DFT-PBEsol run on ordered In0.5Ga0.5N (P3m1), (11-20) facet, 6.7 Å film finished: ionization potential = 5.54 eV
DFT-PBE run on zinc-blende boron phosphide, B_{i}⁰ center, 54-atom cell (remark: doubtful) finished: total spin moment per cell = 0.259 Bohr magnetons, maximum spin magnetic moment on a single atom = 0.014 Bohr magnetons
DFT-PBEsol run on 1T-lithium titanium disulfide (P-3m1), Li_{Ti}⁰ center, 36-atom cell finished: average displacement of first-nearest-neighbor atoms away from the defect site = 0.031 Å, maximum change in position of a host atom = 0.077 Å
optB86b-vdW run on pyrite-type platinum dibismuthide (Pa-3), (001) facet, 13.4 Å film (remark: doubtful: it includes the strain energy of another functional's geometry) finished: surface energy σ = 0.78 J/m2
DFT-PBE run on indium manganese iron oxide In2MnFeO6 (P-6m2), v_{O}⁰ center (next to 3 Mn), 30-atom cell finished: average displacement of first-nearest-neighbor atoms away from the defect site = 0.115 Å, maximum change in position of a host atom = 0.115 Å
DFT-PBE run on GaAl3P2Sb2 (R3m), (11-20) facet, 6.2 Å film finished: calculated smallest valence-to-conduction band gap at the same k-point = 0.194 eV
PET-OMAD-S (machine-learned potential) run on VWSi4 (Cmmm) finished: Hill shear modulus = 151.9 GPa, Hill Young's modulus E_H = 362.2 GPa, Voigt-Reuss-Hill Poisson ratio ν_VRH = 0.192, longitudinal wave velocity of the polycrystalline aggregate = 7.339 km/s, transverse wave speed c_T in a polycrystalline solid = 4.532 km/s, elastic-constant Debye temperature T_D = 633.2 K
DFT-PBE run on D022 VAl3 (I4/mmm), (100) surface, 9.4 Å film finished: nearest-neighbor distance averaged over all atoms = 2.656 Å, slab thickness d between the centres of the outermost atoms = 7.683 Å, smallest interatomic separation = 2.578 Å
PET-OMat-S (machine-learned potential) run on bismuth silicide Bi7Si (Pm-3m) finished: Voigt-Reuss-Hill Poisson ratio ν_VRH = 0.353
MS2 run on AlN (aluminum nitride), (10-10) facet, 5.4 Å film finished: calculated bandgap energy = 2.74 eV; vs observed: bulk AlN (wurtzite, P63mc): band gap = 6.2 eV (300 K, direct)
DFT-PBE run on CuAlSe2 (copper aluminium diselenide) (Amm2) finished: electronic DOS in a window of about ±0.2 eV centered on the Fermi energy = 0.198 states/eV per atom, ⟨v_F⟩ = 8.410 10⁵ m/s
DFT-HSE06 run on Zn2AsBr (R3m), (11-20) facet, 6.1 Å film finished: ionization potential = 5.78 eV